Relaxed structures from a DFT study of Rh on Ag's site at the 1/2⟨110⟩ edge dislocation in Ag (Fm-3m)

They can include metastable forms and reference structures, such as a clean host or a free molecule. Learned potentials proposed many of the starting structures, and made any amorphous part.

The defect in the dipole's cell (Ag743Rh), relaxed in PBEsol with the first 502 atoms held:
744
Lattice="44.7243 0 0 0.0742 28.0606 2.4825 0 0 9.93" pbc="T T T"
Ag 17.828 1.309 0.727
Ag 14.84 1.382 0.706
Ag 21.371 8.113 0.733
Ag 26.768 0.944 0.816
Ag 29.738 0.881 0.825
Ag 32.713 0.858 0.827
Ag 35.686 0.871 0.828
Ag 38.652 0.923 0.821
Ag 41.619 1.02 0.801
Ag 23.794 1.052 0.793
Ag 20.813 1.187 0.76
Ag 2.205 8.219 0.763
Ag 18.615 8.267 0.823
Ag 4.942 8.344 0.886
Ag 15.89 8.344 0.969
Ag 7.666 8.354 1.034
Ag 10.408 8.318 1.119
Ag 13.159 8.323 1.093
Ag 7.291 3.689 1.427
Ag 10.323 3.689 1.405
Ag 13.361 3.683 1.412
Ag 16.388 3.652 1.448
Ag 22.384 3.413 1.539
Ag 1.283 3.509 1.516
Ag 19.396 3.549 1.497
Ag 4.277 3.631 1.471
Ag 28.517 10.221 1.529
Ag 31.339 10.193 1.513
Ag 34.165 10.188 1.512
Ag 36.99 10.206 1.524
Ag 39.812 10.262 1.542
Ag 28.304 3.215 1.581
Ag 31.247 3.175 1.585
Ag 34.188 3.17 1.587
Ag 37.128 3.201 1.586
Ag 25.353 3.294 1.567
Ag 40.073 3.27 1.574
Ag 43.03 3.377 1.551
Ag 25.702 10.288 1.553
Ag 22.903 10.407 1.585
Ag 42.62 10.367 1.566
Ag 20.121 10.562 1.635
Ag 39.712 17.345 1.584
Ag 25.831 17.373 1.585
Ag 17.342 10.686 1.708
Ag 23.053 17.515 1.652
Ag 20.268 17.665 1.696
Ag 17.464 17.769 1.726
Ag 14.562 10.723 1.789
Ag 8.808 5.973 2.09
Ag 11.844 5.965 2.076
Ag 14.892 5.957 2.115
Ag 32.773 19.72 2.148
Ag 17.975 5.896 2.209
Ag 5.738 5.956 2.161
Ag 30.025 19.703 2.204
Ag 35.52 19.691 2.205
Ag 41.464 5.625 2.344
Ag 23.972 5.651 2.331
Ag 44.409 5.737 2.311
Ag 21.005 5.773 2.288
Ag 2.676 5.865 2.253
Ag 32.761 12.556 2.338
Ag 27.299 19.698 2.344
Ag 38.246 19.675 2.345
Ag 29.819 5.511 2.363
Ag 32.726 5.492 2.366
Ag 35.631 5.503 2.367
Ag 38.542 5.545 2.361
Ag 26.904 5.562 2.354
Ag 27.154 12.611 2.386
Ag 29.958 12.569 2.353
Ag 35.565 12.558 2.35
Ag 38.371 12.588 2.378
Ag 24.356 12.707 2.422
Ag 41.173 12.672 2.41
Ag 21.567 12.853 2.458
Ag 18.78 12.996 2.5
Ag 24.57 19.807 2.48
Ag 40.269 26.726 2.541
Ag 25.29 26.754 2.535
Ag 22.306 26.885 2.501
Ag 19.326 27.015 2.471
Ag 16.354 27.112 2.452
Ag 15.985 13.076 2.55
Ag 21.801 19.961 2.551
Ag 18.983 20.08 2.573
Ag 31.277 26.631 2.572
Ag 34.289 26.625 2.573
Ag 37.287 26.649 2.564
Ag 28.276 26.666 2.561
Ag 19.32 1.252 3.226
Ag 13.339 1.399 3.183
Ag 16.335 1.353 3.197
Ag 31.307 7.837 3.17
Ag 34.17 7.833 3.171
Ag 25.595 7.933 3.179
Ag 28.447 7.867 3.174
Ag 37.033 7.854 3.174
Ag 39.893 7.911 3.177
Ag 22.768 8.042 3.195
Ag 42.737 8.008 3.181
Ag 0.821 8.142 3.21
Ag 28.582 14.949 3.192
Ag 31.373 14.935 3.154
Ag 34.161 14.929 3.153
Ag 36.953 14.933 3.188
Ag 25.787 15.014 3.243
Ag 39.749 14.986 3.238
Ag 28.253 0.907 3.305
Ag 31.225 0.865 3.309
Ag 34.2 0.86 3.31
Ag 37.169 0.891 3.308
Ag 25.282 0.993 3.289
Ag 40.134 0.966 3.295
Ag 22.304 1.118 3.26
Ag 43.105 1.082 3.269
Ag 19.987 8.192 3.252
Ag 3.578 8.291 3.299
Ag 22.998 15.146 3.287
Ag 20.211 15.298 3.324
Ag 17.251 8.322 3.375
Ag 6.304 8.363 3.445
Ag 17.415 15.407 3.36
Ag 20.63 22.358 3.43
Ag 17.692 22.455 3.404
Ag 14.527 8.338 3.522
Ag 23.609 22.231 3.481
Ag 9.034 8.334 3.572
Ag 11.785 8.315 3.603
Ag 26.657 22.117 3.568
Ag 38.895 22.092 3.571
Ag 29.737 22.073 3.653
Ag 32.779 22.068 3.678
Ag 35.819 22.06 3.653
Ag 5.781 3.67 3.93
Ag 8.806 3.692 3.894
Ag 11.843 3.686 3.887
Ag 14.876 3.675 3.91
Ag 32.771 17.316 3.92
Ag 35.542 17.3 3.949
Ag 23.871 3.349 4.037
Ag 41.549 3.32 4.047
Ag 44.516 3.442 4.017
Ag 20.892 3.481 4.002
Ag 2.778 3.575 3.977
Ag 17.894 3.609 3.955
Ag 27.108 10.249 4.022
Ag 29.928 10.204 4.002
Ag 32.752 10.188 3.993
Ag 35.578 10.193 3.999
Ag 38.402 10.228 4.015
Ag 24.3 10.341 4.05
Ag 41.218 10.309 4.035
Ag 27.222 17.332 4.026
Ag 30.001 17.311 3.951
Ag 38.321 17.31 4.025
Ag 26.83 3.249 4.058
Ag 29.776 3.19 4.066
Ag 32.718 3.168 4.068
Ag 35.658 3.181 4.069
Ag 38.599 3.23 4.064
Ag 44.016 10.436 4.065
Ag 21.511 10.482 4.09
Ag 24.442 17.438 4.104
Ag 18.733 10.634 4.151
Ag 15.952 10.715 4.233
Ag 21.663 17.594 4.159
Ag 18.868 17.723 4.195
Ag 22.225 24.591 4.223
Ag 19.252 24.716 4.192
Ag 13.175 10.72 4.3
Ag 31.262 24.349 4.346
Ag 34.299 24.343 4.347
Ag 28.23 24.369 4.316
Ag 37.328 24.352 4.319
Ag 25.218 24.456 4.268
Ag 16.433 5.937 4.64
Ag 7.278 5.972 4.6
Ag 10.327 5.968 4.559
Ag 13.363 5.963 4.571
Ag 31.397 19.716 4.645
Ag 34.149 19.71 4.645
Ag 19.499 5.839 4.736
Ag 4.199 5.92 4.693
Ag 28.363 5.532 4.842
Ag 31.273 5.498 4.847
Ag 34.178 5.494 4.849
Ag 37.086 5.52 4.848
Ag 25.441 5.602 4.827
Ag 40.001 5.581 4.837
Ag 22.495 5.708 4.795
Ag 42.932 5.678 4.812
Ag 1.173 5.801 4.769
Ag 31.359 12.56 4.825
Ag 34.163 12.555 4.823
Ag 36.968 12.568 4.845
Ag 28.661 19.69 4.751
Ag 36.885 19.673 4.752
Ag 28.556 12.584 4.85
Ag 39.773 12.623 4.877
Ag 25.754 12.651 4.886
Ag 22.96 12.776 4.922
Ag 25.937 19.738 4.901
Ag 17.839 27.069 4.942
Ag 20.174 12.93 4.96
Ag 17.383 13.045 5.007
Ag 23.192 19.886 5.006
Ag 20.397 20.026 5.048
Ag 26.782 26.703 5.033
Ag 38.779 26.68 5.037
Ag 23.798 26.817 5.001
Ag 20.815 26.952 4.968
Ag 29.774 26.643 5.051
Ag 32.783 26.625 5.056
Ag 35.791 26.632 5.053
Ag 32.767 14.932 5.63
Ag 35.556 14.927 5.65
Ag 20.813 1.187 5.725
Ag 17.828 1.309 5.692
Ag 14.84 1.382 5.671
Ag 29.877 7.848 5.654
Ag 32.739 7.832 5.652
Ag 35.602 7.84 5.655
Ag 27.019 7.895 5.659
Ag 38.464 7.878 5.658
Ag 24.177 7.982 5.667
Ag 41.318 7.954 5.66
Ag 21.371 8.113 5.698
Ag 44.147 8.07 5.673
Ag 2.206 8.219 5.728
Ag 29.979 14.938 5.652
Ag 38.352 14.95 5.695
Ag 27.184 14.973 5.7
Ag 24.391 15.073 5.749
Ag 26.768 0.944 5.781
Ag 29.738 0.881 5.79
Ag 32.713 0.858 5.792
Ag 35.686 0.87 5.793
Ag 38.651 0.923 5.786
Ag 41.619 1.02 5.766
Ag 23.794 1.052 5.758
Ag 18.615 8.267 5.788
Ag 21.605 15.224 5.789
Ag 18.814 15.36 5.824
Ag 4.942 8.344 5.851
Ag 15.89 8.344 5.934
Ag 22.113 22.297 5.934
Ag 19.157 22.411 5.897
Ag 7.666 8.354 5.999
Ag 25.123 22.168 6.002
Ag 10.408 8.318 6.084
Ag 13.159 8.323 6.058
Ag 28.201 22.086 6.099
Ag 37.353 22.067 6.1
Ag 31.261 22.07 6.155
Ag 34.295 22.064 6.155
Ag 4.277 3.631 6.436
Ag 7.291 3.689 6.392
Ag 10.324 3.689 6.37
Ag 13.361 3.683 6.378
Ag 16.388 3.652 6.413
Ag 31.386 17.315 6.411
Ag 34.156 17.31 6.41
Ag 28.304 3.215 6.546
Ag 25.353 3.294 6.532
Ag 40.073 3.27 6.54
Ag 22.384 3.413 6.504
Ag 43.03 3.377 6.516
Ag 1.283 3.509 6.481
Ag 19.396 3.549 6.462
Ag 28.517 10.221 6.494
Ag 31.34 10.193 6.478
Ag 34.165 10.188 6.477
Ag 36.99 10.206 6.489
Ag 25.702 10.289 6.518
Ag 39.812 10.262 6.507
Ag 42.62 10.367 6.531
Ag 28.612 17.314 6.467
Ag 36.931 17.296 6.466
Ag 39.712 17.345 6.549
Ag 25.831 17.373 6.55
Ag 31.247 3.175 6.55
Ag 34.188 3.17 6.552
Ag 37.128 3.201 6.55
Ag 22.903 10.407 6.55
Ag 20.121 10.562 6.6
Ag 23.053 17.515 6.617
Ag 17.343 10.687 6.673
Ag 20.268 17.665 6.661
Ag 17.464 17.769 6.691
Ag 23.719 24.522 6.727
Ag 20.736 24.657 6.689
Ag 17.773 24.765 6.664
Ag 14.563 10.723 6.754
Ag 32.781 24.347 6.833
Ag 35.816 24.342 6.819
Ag 26.722 24.403 6.775
Ag 29.744 24.354 6.817
Ag 38.835 24.379 6.779
Ag 11.843 5.965 7.041
Ag 5.738 5.956 7.126
Ag 8.807 5.973 7.055
Ag 14.893 5.957 7.08
Ag 32.773 19.72 7.113
Ag 2.676 5.865 7.218
Ag 17.974 5.896 7.174
Ag 30.026 19.703 7.169
Ag 35.52 19.691 7.17
Ag 29.819 5.511 7.328
Ag 32.726 5.492 7.331
Ag 35.631 5.503 7.332
Ag 38.542 5.546 7.326
Ag 26.904 5.562 7.319
Ag 41.464 5.625 7.309
Ag 23.972 5.651 7.296
Ag 44.409 5.737 7.276
Ag 21.005 5.773 7.252
Ag 29.958 12.569 7.318
Ag 32.761 12.556 7.303
Ag 35.565 12.558 7.314
Ag 38.371 12.589 7.343
Ag 27.299 19.698 7.309
Ag 38.246 19.675 7.31
Ag 27.154 12.611 7.351
Ag 24.356 12.707 7.386
Ag 41.173 12.673 7.375
Ag 21.567 12.853 7.423
Ag 24.57 19.807 7.445
Ag 19.326 27.015 7.436
Ag 16.354 27.112 7.416
Ag 18.78 12.996 7.465
Ag 15.985 13.076 7.515
Ag 21.801 19.961 7.516
Ag 18.983 20.08 7.538
Ag 31.277 26.631 7.537
Ag 34.289 26.625 7.538
Ag 37.287 26.649 7.529
Ag 28.276 26.666 7.526
Ag 40.269 26.726 7.506
Ag 25.29 26.754 7.5
Ag 22.306 26.885 7.466
Ag 13.339 1.398 8.148
Ag 31.307 7.837 8.135
Ag 34.17 7.833 8.136
Ag 25.595 7.933 8.144
Ag 28.447 7.867 8.139
Ag 37.033 7.854 8.139
Ag 39.893 7.911 8.141
Ag 42.737 8.008 8.146
Ag 31.374 14.934 8.119
Ag 34.161 14.929 8.118
Ag 22.304 1.118 8.225
Ag 43.105 1.082 8.234
Ag 19.32 1.252 8.191
Ag 16.335 1.353 8.162
Ag 22.768 8.043 8.16
Ag 0.821 8.142 8.175
Ag 19.987 8.192 8.217
Ag 28.582 14.949 8.157
Ag 36.954 14.932 8.153
Ag 25.787 15.014 8.208
Ag 39.749 14.986 8.203
Ag 28.253 0.907 8.27
Ag 31.225 0.865 8.274
Ag 34.2 0.86 8.275
Ag 37.169 0.891 8.273
Ag 25.282 0.993 8.254
Ag 40.134 0.966 8.26
Ag 3.578 8.291 8.264
Ag 17.251 8.322 8.34
Ag 22.998 15.146 8.252
Ag 20.211 15.298 8.289
Ag 17.414 15.407 8.325
Ag 6.304 8.363 8.41
Ag 23.609 22.231 8.445
Ag 20.63 22.358 8.395
Ag 17.692 22.455 8.369
Ag 9.034 8.333 8.537
Ag 14.527 8.338 8.487
Ag 26.657 22.117 8.533
Ag 38.895 22.092 8.536
Ag 11.785 8.315 8.568
Ag 29.736 22.073 8.618
Ag 32.778 22.068 8.644
Ag 35.819 22.06 8.618
Ag 2.778 3.575 8.942
Ag 17.894 3.609 8.92
Ag 5.782 3.67 8.895
Ag 8.805 3.692 8.86
Ag 11.843 3.686 8.852
Ag 14.877 3.675 8.874
Ag 30 17.311 8.915
Ag 32.771 17.316 8.884
Ag 35.542 17.3 8.913
Ag 26.83 3.249 9.023
Ag 29.776 3.19 9.031
Ag 32.718 3.168 9.033
Ag 35.658 3.181 9.034
Ag 38.599 3.23 9.029
Ag 23.871 3.349 9.002
Ag 41.55 3.319 9.012
Ag 44.516 3.442 8.982
Ag 20.893 3.481 8.967
Ag 27.108 10.249 8.987
Ag 29.928 10.204 8.967
Ag 32.752 10.188 8.958
Ag 35.578 10.193 8.964
Ag 38.402 10.228 8.98
Ag 24.3 10.341 9.015
Ag 41.218 10.309 9
Ag 44.016 10.436 9.03
Ag 27.222 17.332 8.99
Ag 38.321 17.309 8.989
Ag 21.51 10.483 9.055
Ag 18.732 10.634 9.116
Ag 24.442 17.438 9.068
Ag 21.663 17.594 9.123
Ag 15.952 10.715 9.198
Ag 18.868 17.723 9.159
Ag 25.218 24.456 9.233
Ag 22.225 24.591 9.188
Ag 19.252 24.716 9.157
Ag 13.175 10.721 9.265
Ag 31.262 24.349 9.311
Ag 34.3 24.343 9.312
Ag 28.231 24.369 9.281
Ag 37.328 24.352 9.284
Ag 10.328 5.968 9.524
Ag 13.363 5.963 9.535
Ag 16.434 5.937 9.606
Ag 7.278 5.973 9.566
Ag 31.397 19.716 9.609
Ag 34.149 19.71 9.609
Ag 1.173 5.801 9.734
Ag 19.5 5.839 9.701
Ag 4.199 5.92 9.658
Ag 28.661 19.69 9.715
Ag 36.885 19.673 9.716
Ag 28.363 5.532 9.807
Ag 31.273 5.498 9.812
Ag 34.178 5.494 9.814
Ag 37.086 5.52 9.813
Ag 25.441 5.602 9.792
Ag 40.001 5.581 9.802
Ag 22.495 5.708 9.76
Ag 42.932 5.678 9.777
Ag 28.556 12.584 9.816
Ag 31.36 12.56 9.79
Ag 34.163 12.555 9.788
Ag 36.968 12.568 9.81
Ag 39.773 12.623 9.842
Ag 25.754 12.651 9.851
Ag 22.961 12.776 9.887
Ag 20.174 12.93 9.925
Ag 25.937 19.739 9.865
Ag 20.815 26.952 9.932
Ag 17.839 27.069 9.906
Ag 17.383 13.045 9.972
Ag 23.192 19.886 9.97
Ag 20.397 20.026 10.012
Ag 29.774 26.643 10.015
Ag 32.783 26.625 10.02
Ag 35.791 26.632 10.017
Ag 26.782 26.703 9.997
Ag 38.779 26.68 10.001
Ag 23.798 26.817 9.965
Ag 29.877 7.848 10.619
Ag 32.739 7.832 10.617
Ag 35.602 7.84 10.62
Ag 27.019 7.895 10.624
Ag 38.464 7.878 10.623
Ag 24.177 7.982 10.632
Ag 41.318 7.954 10.625
Ag 44.147 8.07 10.638
Ag 29.979 14.938 10.616
Ag 32.767 14.932 10.595
Ag 35.557 14.928 10.613
Ag 38.352 14.95 10.66
Ag 27.184 14.973 10.664
Ag 24.391 15.073 10.713
Ag 21.605 15.224 10.753
Ag 18.814 15.36 10.788
Ag 22.113 22.297 10.898
Ag 19.158 22.411 10.861
Ag 25.123 22.168 10.966
Ag 28.2 22.085 11.064
Ag 31.261 22.07 11.119
Ag 34.295 22.064 11.119
Ag 37.354 22.067 11.065
Ag 28.612 17.314 11.432
Ag 31.387 17.315 11.375
Ag 34.156 17.31 11.374
Ag 36.93 17.296 11.43
Ag 17.773 24.765 11.628
Ag 26.722 24.403 11.739
Ag 38.835 24.379 11.743
Ag 23.719 24.522 11.691
Ag 20.736 24.657 11.653
Ag 32.781 24.346 11.797
Ag 35.816 24.342 11.783
Ag 29.744 24.354 11.781
Ag 2.852 1.275 0.741
Ag 5.831 1.368 0.715
Ag 8.823 1.404 0.701
Ag 11.833 1.405 0.698
Ag 44.596 1.147 0.771
Ag 0.684 10.512 1.604
Ag 3.462 10.661 1.665
Ag 6.243 10.737 1.746
Ag 42.492 17.479 1.653
Ag 0.552 17.631 1.696
Ag 3.351 17.747 1.723
Ag 6.17 17.845 1.721
Ag 14.644 17.824 1.748
Ag 9.02 10.732 1.814
Ag 11.79 10.717 1.831
Ag 8.997 17.843 1.756
Ag 11.82 17.845 1.759
Ag 43.964 12.809 2.443
Ag 7.436 27.148 2.448
Ag 10.405 27.171 2.443
Ag 13.382 27.161 2.445
Ag 2.026 12.959 2.479
Ag 4.818 13.071 2.523
Ag 40.979 19.774 2.481
Ag 43.251 26.848 2.509
Ag 1.507 26.977 2.478
Ag 4.474 27.084 2.458
Ag 7.613 13.11 2.572
Ag 10.405 13.104 2.603
Ag 13.192 13.099 2.594
Ag 43.751 19.925 2.553
Ag 1.85 20.049 2.573
Ag 4.704 20.14 2.552
Ag 7.532 20.189 2.554
Ag 10.402 20.201 2.582
Ag 13.269 20.192 2.582
Ag 16.132 20.155 2.579
Ag 1.361 1.215 3.239
Ag 4.341 1.33 3.21
Ag 7.324 1.394 3.189
Ag 10.328 1.409 3.181
Ag 42.54 15.107 3.282
Ag 0.602 15.259 3.318
Ag 3.395 15.387 3.347
Ag 6.198 15.469 3.371
Ag 9.004 15.48 3.405
Ag 11.808 15.477 3.414
Ag 14.612 15.46 3.394
Ag 0.203 22.322 3.433
Ag 3.143 22.426 3.405
Ag 6.052 22.501 3.402
Ag 8.952 22.532 3.387
Ag 11.859 22.537 3.387
Ag 14.772 22.514 3.39
Ag 41.944 22.196 3.484
Ag 2.074 10.591 4.115
Ag 41.103 17.404 4.103
Ag 4.852 10.709 4.187
Ag 43.882 17.557 4.161
Ag 1.951 17.695 4.194
Ag 4.761 17.794 4.205
Ag 7.582 17.84 4.223
Ag 10.406 17.847 4.242
Ag 13.232 17.837 4.239
Ag 16.055 17.802 4.22
Ag 43.331 24.554 4.229
Ag 1.579 24.681 4.197
Ag 4.531 24.781 4.183
Ag 7.471 24.841 4.175
Ag 16.297 24.804 4.174
Ag 10.409 24.863 4.166
Ag 13.351 24.851 4.168
Ag 7.633 10.739 4.268
Ag 10.405 10.722 4.314
Ag 40.339 24.426 4.272
Ag 42.57 12.736 4.909
Ag 0.633 12.886 4.943
Ag 39.611 19.711 4.901
Ag 5.954 27.124 4.937
Ag 14.868 27.142 4.929
Ag 8.921 27.167 4.929
Ag 11.895 27.172 4.927
Ag 3.422 13.025 4.983
Ag 6.216 13.098 5.029
Ag 42.358 19.85 5.009
Ag 41.76 26.783 5.007
Ag 44.741 26.915 4.975
Ag 2.989 27.037 4.951
Ag 9.009 13.11 5.074
Ag 11.797 13.102 5.086
Ag 14.588 13.092 5.057
Ag 0.431 19.993 5.051
Ag 3.274 20.101 5.058
Ag 17.56 20.123 5.059
Ag 6.118 20.168 5.06
Ag 8.967 20.198 5.063
Ag 11.837 20.2 5.066
Ag 14.702 20.178 5.063
Ag 44.594 1.149 5.737
Ag 2.851 1.276 5.707
Ag 5.831 1.367 5.68
Ag 8.823 1.404 5.667
Ag 11.835 1.407 5.664
Ag 41.147 15.039 5.744
Ag 43.934 15.184 5.784
Ag 1.998 15.33 5.817
Ag 4.796 15.433 5.842
Ag 16.013 15.44 5.861
Ag 7.601 15.476 5.873
Ag 10.405 15.481 5.897
Ag 13.208 15.472 5.89
Ag 43.441 22.261 5.937
Ag 1.672 22.38 5.9
Ag 4.596 22.466 5.889
Ag 7.506 22.519 5.88
Ag 10.41 22.541 5.869
Ag 13.317 22.53 5.87
Ag 16.23 22.489 5.879
Ag 40.43 22.137 6.006
Ag 0.685 10.514 6.569
Ag 3.463 10.662 6.63
Ag 42.492 17.479 6.618
Ag 6.243 10.736 6.711
Ag 0.555 17.632 6.663
Ag 3.359 17.753 6.687
Ag 6.171 17.818 6.697
Ag 8.99 17.849 6.72
Ag 11.817 17.846 6.726
Ag 14.644 17.824 6.714
Ag 41.836 24.488 6.732
Ag 0.094 24.621 6.695
Ag 3.054 24.737 6.672
Ag 6.002 24.808 6.665
Ag 14.824 24.833 6.652
Ag 8.943 24.858 6.653
Ag 11.882 24.863 6.65
Ag 9.02 10.733 6.779
Ag 11.79 10.719 6.797
Ag 43.965 12.809 7.408
Ag 2.027 12.962 7.446
Ag 40.979 19.774 7.446
Ag 1.502 26.981 7.446
Ag 4.473 27.085 7.424
Ag 7.437 27.15 7.413
Ag 10.409 27.176 7.411
Ag 13.383 27.162 7.41
Ag 4.818 13.072 7.489
Ag 7.613 13.111 7.538
Ag 43.751 19.926 7.519
Ag 1.849 20.053 7.54
Ag 10.402 20.204 7.549
Ag 13.269 20.193 7.548
Ag 16.132 20.155 7.544
Ag 43.25 26.848 7.474
Ag 10.403 13.108 7.569
Ag 13.192 13.099 7.559
Ag 4.703 20.139 7.565
Ag 7.533 20.187 7.568
Ag 10.327 1.408 8.146
Ag 1.361 1.214 8.204
Ag 4.341 1.329 8.174
Ag 7.324 1.392 8.154
Ag 42.541 15.108 8.247
Ag 0.604 15.261 8.284
Ag 3.401 15.398 8.315
Ag 6.198 15.468 8.343
Ag 8.999 15.491 8.373
Ag 11.806 15.478 8.379
Ag 14.61 15.461 8.36
Ag 41.947 22.196 8.449
Ag 0.199 22.324 8.4
Ag 3.132 22.431 8.371
Ag 6.053 22.475 8.376
Ag 8.963 22.537 8.352
Ag 11.863 22.539 8.353
Ag 14.771 22.514 8.356
Ag 2.074 10.591 9.079
Ag 41.104 17.405 9.069
Ag 43.885 17.558 9.125
Ag 4.532 24.774 9.145
Ag 7.471 24.833 9.136
Ag 16.297 24.804 9.139
Ag 10.412 24.865 9.135
Ag 13.353 24.853 9.133
Ag 4.853 10.711 9.152
Ag 7.632 10.74 9.233
Ag 1.957 17.699 9.16
Ag 4.774 17.815 9.184
Ag 13.229 17.838 9.203
Ag 16.054 17.802 9.186
Ag 7.569 17.862 9.201
Ag 10.401 17.851 9.209
Ag 40.338 24.426 9.237
Ag 43.329 24.555 9.194
Ag 1.577 24.683 9.165
Ag 10.405 10.722 9.278
Ag 42.57 12.735 9.873
Ag 0.633 12.887 9.908
Ag 3.422 13.026 9.947
Ag 39.611 19.71 9.866
Ag 44.74 26.915 9.942
Ag 2.991 27.035 9.916
Ag 5.955 27.12 9.9
Ag 14.869 27.142 9.894
Ag 8.92 27.164 9.894
Ag 11.895 27.172 9.893
Ag 6.216 13.102 9.996
Ag 9.009 13.112 10.039
Ag 14.588 13.092 10.022
Ag 42.36 19.85 9.974
Ag 0.439 19.993 10.016
Ag 3.291 20.1 10.023
Ag 17.559 20.122 10.024
Rh 6.116 20.165 10.023
Ag 8.949 20.198 10.028
Ag 11.829 20.2 10.031
Ag 14.7 20.178 10.029
Ag 41.759 26.783 9.972
Ag 11.797 13.102 10.051
Ag 41.146 15.038 10.708
Ag 43.933 15.183 10.749
Ag 1.997 15.329 10.78
Ag 4.796 15.439 10.809
Ag 16.014 15.439 10.825
Ag 7.6 15.483 10.839
Ag 4.614 22.445 10.838
Ag 7.488 22.496 10.829
Ag 10.404 22.537 10.833
Ag 13.315 22.529 10.837
Ag 16.23 22.488 10.842
Ag 10.406 15.48 10.86
Ag 13.21 15.471 10.855
Ag 43.441 22.261 10.904
Ag 1.677 22.378 10.864
Ag 40.429 22.137 10.969
Ag 3.065 24.726 11.632
Ag 6.002 24.808 11.623
Ag 8.933 24.846 11.614
Ag 14.823 24.832 11.617
Ag 11.879 24.861 11.615
Ag 41.836 24.487 11.697
Ag 0.095 24.62 11.659
